Simulation summary

scalar-relativistic Hartree-Fock run on Sc–Cu pair (neutral atoms, isolated), zero of energy at infinitely separated atoms, lowest electronic state obtained (remark: not checked against measurements) finished: E_int at R = 1.1 Å = 48.99 eV, E_int at R = 1.2 Å = 31.96 eV, E_int at R = 1.3 Å = 21.31 eV, E_int at R = 1.4 Å = 14.65 eV, E_int at R = 1.5 Å = 10.41 eV, E_int at R = 1.6 Å = 7.496 eV
scalar-relativistic PBE0 run on Rh–Sb pair (neutral atoms, isolated), zero of energy at infinitely separated atoms, lowest electronic state obtained (remark: not checked against measurements) finished: E_int at R = 0.35 Å = 8780.5 eV, E_int at R = 0.4 Å = 6051.5 eV, E_int at R = 0.45 Å = 4368.4 eV, E_int at R = 0.5 Å = 3251.5 eV, E_int at R = 0.6 Å = 1854.9 eV, E_int at R = 0.7 Å = 1063.0 eV
scalar-relativistic LDA run on an isolated pair of neutral Ne and W atoms, lowest electronic state found, relative to the separate atoms (remark: not checked against measurements) finished: E_int at R = 0.25 Å = 7061.4 eV, E_int at R = 0.3 Å = 4533.6 eV, E_int at R = 0.35 Å = 3006.4 eV, E_int at R = 0.4 Å = 2074.2 eV, E_int at R = 0.45 Å = 1477.1 eV, E_int at R = 0.5 Å = 1073.0 eV
scalar-relativistic ωB97M-V run on Mg–Os pair (neutral atoms, isolated), zero of energy at infinitely separated atoms, lowest electronic state obtained (remark: not checked against measurements; lacks spin-orbit coupling, which matters here) finished: E_int at R = 1.5 Å = 13.35 eV, E_int at R = 1.6 Å = 8.943 eV, E_int at R = 1.8 Å = 3.783 eV, E_int at R = 2 Å = 1.363 eV, E_int at R = 2.2 Å = 0.139 eV, E_int at R = 2.4 Å = -0.309 eV
scalar-relativistic MP2 run on He–Se pair (neutral atoms, isolated), zero of energy at infinitely separated atoms, lowest electronic state obtained (remark: not checked against measurements) finished: E_int at R = 2.2 Å = 0.390 eV, E_int at R = 2.4 Å = 0.193 eV, E_int at R = 2.6 Å = 0.091 eV, E_int at R = 2.8 Å = 0.039 eV
scalar-relativistic MP2 run on O–Pd pair (neutral atoms, isolated), zero of energy at infinitely separated atoms, lowest electronic state obtained (remark: not checked against measurements) finished: E_int at R = 0.7 Å = 219.6 eV, E_int at R = 0.8 Å = 125.4 eV, E_int at R = 0.9 Å = 73.33 eV, E_int at R = 1 Å = 42.89 eV, E_int at R = 1.1 Å = 24.22 eV, E_int at R = 1.2 Å = 12.59 eV
scalar-relativistic CCSD(T) run on B–Hg pair (neutral atoms, isolated), zero of energy at infinitely separated atoms, lowest electronic state obtained (remark: not checked against measurements) finished: E_int at R = 1.8 Å = 1.080 eV, E_int at R = 2 Å = 0.197 eV, E_int at R = 2.2 Å = -0.093 eV
scalar-relativistic Hartree-Fock run on Be–Ag pair (neutral atoms, isolated), zero of energy at infinitely separated atoms, lowest electronic state obtained (remark: not checked against measurements) finished: E_int at R = 1.5 Å = 4.067 eV, E_int at R = 1.6 Å = 2.606 eV, E_int at R = 1.8 Å = 0.879 eV, E_int at R = 2 Å = 0.052 eV
scalar-relativistic LDA run on Zr–Ba pair (neutral atoms, isolated), zero of energy at infinitely separated atoms, lowest electronic state obtained (remark: not checked against measurements) finished: E_int at R = 1.4 Å = 55.19 eV, E_int at R = 1.5 Å = 36.47 eV, E_int at R = 1.6 Å = 23.81 eV, E_int at R = 1.8 Å = 9.313 eV, E_int at R = 2 Å = 2.508 eV, E_int at R = 2.2 Å = -0.501 eV
scalar-relativistic CCSD(T) run on Si–Pt pair (neutral atoms, isolated), zero of energy at infinitely separated atoms, lowest electronic state obtained (remark: not checked against measurements; lacks spin-orbit coupling, which matters here) finished: E_int at R = 0.9 Å = 196.3 eV, E_int at R = 1 Å = 121.3 eV, E_int at R = 1.1 Å = 74.28 eV, E_int at R = 1.2 Å = 44.63 eV, E_int at R = 1.3 Å = 25.65 eV, E_int at R = 1.4 Å = 13.58 eV
scalar-relativistic ωB97M-V run on an isolated pair of neutral Mg and V atoms, lowest electronic state found, relative to the separate atoms (remark: not checked against measurements) finished: E_int at R = 0.45 Å = 822.1 eV, E_int at R = 0.5 Å = 600.6 eV, E_int at R = 0.6 Å = 346.7 eV, E_int at R = 0.7 Å = 219.8 eV, E_int at R = 0.8 Å = 148.2 eV, E_int at R = 0.9 Å = 100.1 eV
scalar-relativistic r²SCAN run on an isolated pair of neutral Al and Ar atoms, lowest electronic state found, relative to the separate atoms (remark: not checked against measurements) finished: E_int at R = 2.6 Å = 0.302 eV, E_int at R = 2.8 Å = 0.153 eV, E_int at R = 3 Å = 0.068 eV, E_int at R = 3.25 Å = 0.015 eV
scalar-relativistic ωB97M-V run on B–Sb pair (neutral atoms, isolated), zero of energy at infinitely separated atoms, lowest electronic state obtained (remark: not checked against measurements) finished: E_int at R = 0.4 Å = 1016.3 eV, E_int at R = 0.45 Å = 754.0 eV, E_int at R = 0.5 Å = 567.7 eV, E_int at R = 0.6 Å = 326.2 eV, E_int at R = 0.7 Å = 192.0 eV, E_int at R = 0.8 Å = 117.3 eV
scalar-relativistic LDA run on Mg–Br pair (neutral atoms, isolated), zero of energy at infinitely separated atoms, lowest electronic state obtained (remark: not checked against measurements) finished: E_int at R = 2 Å = -2.358 eV, E_int at R = 2.2 Å = -3.115 eV
scalar-relativistic CCSD(T) run on Ar–Kr pair (neutral atoms, isolated), zero of energy at infinitely separated atoms, lowest electronic state obtained (remark: the same calculation in r2SCAN missed its lab check on noble gases' repulsion below 80 eV) finished: E_int at R = 1.5 Å = 27.81 eV, E_int at R = 1.6 Å = 21.00 eV, E_int at R = 1.8 Å = 11.71 eV, E_int at R = 2 Å = 6.349 eV, E_int at R = 2.2 Å = 3.339 eV, E_int at R = 2.4 Å = 1.704 eV
scalar-relativistic r²SCAN run on In–Ir pair (neutral atoms, isolated), zero of energy at infinitely separated atoms, lowest electronic state obtained (remark: not checked against measurements) finished: E_int at R = 0.4 Å = 8293.2 eV, E_int at R = 0.45 Å = 5752.0 eV, E_int at R = 0.5 Å = 4117.5 eV, E_int at R = 0.6 Å = 2261.6 eV, E_int at R = 0.7 Å = 1295.9 eV, E_int at R = 0.8 Å = 760.2 eV